Computed values

SrCoO6I (P312), on the lattice of SrRhO6I by BLYP → lowest optical-branch frequency at the BZ center (negative for an imaginary mode) 103.9 1/cm
Cu2GeS2Se (Imm2), +0.5% biaxial strain in the (001) plane by HISS (remark: doubtful) → calculated Eg (direct) 1.218 eV